First-principles data

Zr4PrLa3O14 (No. 166)
functional: r²SCAN
electron effective mass m_n* (density of states): 1.1 m₀
effective density of states at the conduction band edge at 300 K: 2.8e+19 cm^-3
gap to the next-higher conduction band: 0.54 eV
hole effective mass: 1.8 m₀
m*_DOS,h: 6.1 m₀
valence-band effective DOS at 300 K: 3.7e+20 cm^-3

SrPH (P21/m)
functional: r²SCAN
electron effective mass m_n* (density of states): 0.79 m₀
effective density of states at the conduction band edge at 300 K: 1.8e+19 cm^-3
gap to the next-higher conduction band: 0.00 eV
hole effective mass: 0.52 m₀
m*_DOS,h: 0.74 m₀
valence-band effective DOS at 300 K: 1.6e+19 cm^-3

NiFr6Si2O8 (No. 2)
functional: r2SCAN+U
electron effective mass m_n* (density of states): 0.83 m₀
effective density of states at the conduction band edge at 300 K: 1.9e+19 cm^-3
gap to the next-higher conduction band: 0.02 eV
hole effective mass: 30 m₀
m*_DOS,h: 16 m₀
valence-band effective DOS at 300 K: 1.7e+21 cm^-3

NbOICl2 (C2)
functional: r2SCAN+rVV10
electron effective mass m_n* (density of states): 8.3 m₀
effective density of states at the conduction band edge at 300 K: 6e+20 cm^-3
gap to the next-higher conduction band: 0.04 eV
hole effective mass: 2.7 m₀
m*_DOS,h: 4.1 m₀
valence-band effective DOS at 300 K: 2.1e+20 cm^-3